[HSE06] FrK2NbO4 (I-42m, no. 121), (100) facet, 13.0 Å thick: electron affinity = 1.92 eV
[HSE06] K2Sn3Te5 (C2/m, no. 12), (100) facet, 20.4 Å thick: electron affinity = 3.62 eV
[HLE16] Sb4STe5 (C2/m), sheet, 2 layers: electron affinity = 5.22 eV
[r²SCAN] ordered ReS0.5Se0.5Te (P-1, no. 2), two-dimensional structure, 3-layer-thick film: electron affinity = 4.10 eV
[SCAN+rVV10] Cs2PtHgBr6 (I4/mmm), (100) surface, 15.6 Å film: electron affinity = 4.60 eV
[HISS] ordered Ba0.2Sr0.8O (C2/m, no. 12), (010) facet, 5.5 Å thick: electron affinity = 1.22 eV
[HSE06+D3] Sb2AsS2 (C2/m), sheet, 2 layers: electron affinity = 3.45 eV
[PBEsol] ordered Cd0.5Zn0.5Se (R3m, no. 160), (11-20) facet, 6.2 Å thick: electron affinity = 4.02 eV